Computed values

Formula; System; Method; Remark; Result
otherwise Cl-covered Ge(001)-2×1; reaction SnCl4(g) → SnCl3* + Cl* (dissociative adsorption) at the two atoms of one dimer (bare Ge and bare Ge), 2.56 nm² cell; HSE06-D3(BJ)//r2SCAN+rVV10; not checked against measurements; "energy of adsorption before reaction, with negative values for bound states -0.87 eV; E(product) − E(separated reactants) -2.07 eV"
amorphous SiO2 surface with an F coverage of 4.1 nm⁻²; etch step (*O)2SiF2 + Cl2(g) → (*O)SiClF2 + *OCl (Cl2 breaking the Si-O back bond), bonded neighbors of one Si in the initial state: F (1.56 Å), F (1.58 Å), O (1.60 Å), O (1.61 Å), lateral cell area 1.45 nm²; HSE06-D3(BJ)//r2SCAN+rVV10; "not checked against measurements; one patch of a glass that a learned potential made; one site of one small amorphous model; the surface is metastable, as it has a lower form"; "energy of adsorption before the reaction step (negative if bound) -0.39 eV; energy of the product relative to the separated reactants 1.33 eV; minimum ΔE_rxn over the sites sampled (separated reactants → product) 1.25 eV"
otherwise H-terminated Si(110); reaction SiH3CH3(g) → SiH3* + CH3* (dissociative adsorption) at two top atoms that face each other across a trough (bare Si and bare Si), A = 1.25 nm² per surface cell; HSE06-D3(BJ)//r2SCAN+rVV10; not checked against measurements; "energy of adsorption before reaction, with negative values for bound states -0.35 eV; E(product) − E(separated reactants) -2.39 eV"
H-covered GaN(000-1) surface; reaction CH3(g) + H* → CH4(g) (abstraction by a radical) at a surface N atom, 0.75 ML H coverage, 1.05 nm² surface cell; r2SCAN+rVV10; not checked against measurements; "energy of adsorption before reaction, with negative values for bound states -0.21 eV; net reaction energy including product desorption, from separated reactants to separated products 0.04 eV; energy change from separated reactants to products still adsorbed on the surface -0.15 eV; desorption energy of the gaseous product 0.19 eV"
(0001) face of beta-Si3N4 carrying 6.0 NH2 and 6.0 NH groups per square nanometer; "etch step (*N)2(*NH)Sn(NH2) + HF(g) → (*N)2(*NH)SnF + NH3(g) (HF replacing NH2; Sn in place of the reacting Si atom), simulation cell of 1.50 nm²"; r2SCAN+rVV10; not checked against measurements; "energy change on adsorption of the intact reactant (negative if bound) -0.90 eV; reaction energy ΔEr (free reactants → free products) -0.67 eV; relative energy of the adsorbed product state (separated reactants = 0) -0.93 eV; desorption energy of the gas-phase product 0.26 eV"
Si0.5Ge0.5(100) 2×1 with a single Cl bonded to each dimer atom; "etch step (*Si)GeCl3 + Cl(g) → *Si• + GeCl4(g) (Cl• breaking the last Ge-Si back bond, from the Ge side; once the site has reacted with 2 Cl2), initial first coordination shell of one Ge: Cl at 2.17, 2.18, 2.19 Å and Si at 2.53 Å, in-plane cell area 1.22 nm²"; r2SCAN+rVV10; "not checked against measurements; includes the strain of a crowded layer; one random arrangement of the alloy; without the halogen atom's spin-orbit coupling"; "energy of adsorption before the reaction step (negative if bound) -0.36 eV; reaction energy ΔE = E(separated products) − E(separated reactants) -3.65 eV; reaction energy with products still adsorbed, relative to the separated reactants -4.00 eV"
bare surface of noncrystalline Al2O3; etch step COF2(g) → COF (on 1 Al and 1 O) + F (on 1 Al), with the surface's O-Al parted (COF2 breaking its C-F bond), simulation cell of 1.11 nm²; RPBE//r2SCAN+rVV10; "not checked against measurements; one patch of a glass that a learned potential made; the adsorbed state is a chemically bound adduct; the path starts from an adduct"; energy change on adsorption of the intact reactant (negative if bound) -0.80 eV
otherwise clean AlN(10-10); "reaction Al(CH3)3(g) + NH2* → NH(Al(CH3)2)* + CH4(g) (exchange with a surface group; the two bonds swap partners) at a surface Al atom, a neighbouring N bears H, 1.23 nm² cell"; r2SCAN+rVV10; not checked against measurements; "energy of adsorption before reaction, with negative values for bound states -2.38 eV; net reaction energy including product desorption, from separated reactants to separated products -2.56 eV; energy change from separated reactants to products still adsorbed on the surface -2.88 eV; desorption energy of the gaseous product 0.32 eV"
hydroxylated HfO2 (monoclinic) (-111), 2.3 terminal + 2.3 bridging OH/nm^2; "reaction O-SiH2(NEt2)* + H2O → O-SiH2(OH)* + HNEt2 (co-reactant's ligand exchange; following O-H* + SiH2(NEt2)2 → O-SiH2(NEt2)* + HNEt2; the grafted Si is bonded to one O of the surface), A = 1.31 nm² per surface cell"; r2SCAN+rVV10; not checked against measurements; "energy of adsorption before reaction, with negative values for bound states -1.40 eV; net reaction energy including product desorption, from separated reactants to separated products -0.46 eV; energy change from the separated reactants to the separated products, at the energetically preferred site found -0.70 eV"